Calculated properties

| Compound | Space group | System | Functional | Remark | Result | experiment |
|---|---|---|---|---|---|---|
| cubic WSi | P2₁3 | - | rev-vdW-DF2 | - | DOS near EF (about ±0.2 eV) 0.582 states/eV per atom | - |
| tetragonal LiK₂AgO₂ | I4/mmm | - | PBEsol | - | static εr 8.1 | - |
| trigonal ZnI₂ | P3̄m1 | on the lattice of ZnAt2 | r2SCAN+D3(BJ) | - | lowest optical-branch frequency at the BZ center (negative for an imaginary mode) 45.67 cm^-1 | - |
| Li3Sc3Ag3Al2Ga | Imm2 | -1% biaxial strain in the (001) plane | PBEsol | - | strain energy Es 1.164 meV per atom; average of the two in-plane principal stresses (tension taken as positive) -1.149 GPa | - |
| orthorhombic TiHf₂ | Cmmm | - | r2SCAN | - | density ρ 10.89 g/cm^3; average nearest-neighbor distance 2.945 Å; lattice parameter along the a axis 5.085 Å; lattice parameter b 15.37 Å; lattice parameter c 3.160 Å; mean first-shell distance ⟨R⟩ for the Hf site 3.102 Å | - |
| trigonal W₃MoS₃Se₅ | P3m1 | -1% biaxial strain in the (0001) plane | rVV10 | without LO-TO splitting | maximum zone-center phonon frequency (no LO-TO splitting) 399 cm^-1 | - |
| zinc-blende AlP | F4̄3m | -1% uniaxial strain along [110] | PBEsol | - | lowest optical-branch frequency at the BZ center (negative for an imaginary mode) 435.9 cm^-1; average lattice thermal conductivity at 300 K 87.13 W/m-K; κl,avg (300 K, no isotope scattering) 87.13 W/m-K | unstrained AlP (zincblende, F-43m): thermal conductivity 0.9 W/(cm K) |
| tetragonal GdCuOSe | P4/nmm | +0.75% uniaxial strain along [100] | MACE-MPA-0 (machine-learned potential) | without LO-TO splitting | maximum zone-center phonon frequency (no LO-TO splitting) 470 cm^-1 | - |
| tetragonal Zn₃Cu | I4/mmm | on the lattice of Au3Cu | HSE06 | - | lowest optical-branch frequency at the BZ center (negative for an imaginary mode) 72.64 cm^-1 | - |
| rhombohedral FrRuF₆ | R3̄m | - | r2SCAN+rVV10 | - | highest spin magnetic moment among all atomic sites 1.836 μ_B | - |
| tetragonal Pt | I4/mmm | - | RPA@r2SCAN | - | ΔE vs. FCC 37.78 meV per atom | - |
| monoclinic NiWS₄ | P2/c | - | PBEsol | - | formation energy -0.43 eV/atom | - |
| BaMgSe2O6 | R-3 | - | SevenNet-0+D3(BJ) (machine-learned potential) | - | volume 15.2 Å³ per atom | - |
| ZnIn3AsS4 | P1 | - | HSE06 | - | calculated E_gap 2.16 eV | - |
| orthorhombic Ba₄SeS₂Te | Pmmm | +0.5% uniaxial strain along [001] | LDA | - | calculated E_gap 1.65 eV | - |
| orthorhombic TaSiC₂ | Pmn2₁ | - | HSE06 | - | calculated E_gap 0.00 eV | - |